[r2SCAN+rVV10+SOC] TaWMoN3 (P3, #143): D(E) averaged from about 0.4 eV below to about 0.4 eV above EF = 0.573 states/eV per atom
[optB86b-vdW] FePtNi (P4mm, #99): D(E) averaged from about 0.4 eV below to about 0.4 eV above EF = 1.232 states/eV per atom, spin polarization ratio near the Fermi energy = -33.57 %, maximum atom-resolved spin moment = 2.795 Bohr magnetons
[r2SCAN+D3(BJ)] HfZr3TiN5 (I4mm, #107), S on the N site (S_{N}) (next to 4 Hf and 2 Zr), 1 in 25: D(E) averaged from about 0.4 eV below to about 0.4 eV above EF = 0.362 states/eV per atom
[HSE06] ZrZn3 (Pm-3m), Ta substituting for Zr, 1 in 8: D(E) averaged from about 0.4 eV below to about 0.4 eV above EF = 0.504 states/eV per atom